First-principles data

HSE06 hybrid DFT run on hexagonal boron nitride, Ce at the B position finished: shortest Ce–N bond length, q = -2 = 2.27 Å, Ce off-site displacement, q = -2 = 1.25 Å